Computed values

GaP₀.₃₇₅Sb₀.₆₂₅/InP interface on a (001) InP substrate by HSE06 with spin–orbit coupling → electron barrier from the first layer into the second -0.406 eV, hole barrier from the first layer into the second 0.811 eV, theoretical first layer's gap 0.979 eV, theoretical second layer's gap 1.38 eV
1L PtTe₂ on a TiN (100) electrode by r2SCAN+rVV10 → unrelaxed work of separation 0.800 J/m², spacing 3.01 Å, work function of the contact 2.86 eV, change of vacuum level on adding the sheet 1.48 eV
Sb on Cd2SeTe(110) by r2SCAN with HSE06 band edges (remark: this method failed a lab check: a barrier's change between two contacts on one III–V crystal; this method failed a lab check: a barrier's change between two nitrides or other such compounds on Si or Ge) → electron barrier 0.119 eV, hole barrier 0.978 eV
Be₆ZnMgO₈ (#119), (114) surface plane by r²SCAN → surface energy 1.30 J/m2
Y/Si (001) Schottky junction by r2SCAN with HSE06 band edges → electron barrier 0.124 eV, hole barrier 0.995 eV; vs measured: Y on Si: Schottky barrier for electrons = 0.4 eV (n-type), Schottky barrier for holes = 0.7 eV (p-type)
Cu(Bi) alloy at 800 K by r²SCAN → free energy of segregation to grain boundaries -1.02 eV, segregation energy at the deepest site -1.52 eV, volume added per dissolved atom 16.3 Å³
LaSi/Si (001) Schottky junction by r2SCAN with HSE06 band edges → electron barrier 0.222 eV, hole barrier 0.897 eV
Ti3WB4 (Pmmm) by r²SCAN → energy of formation -0.84 eV/atom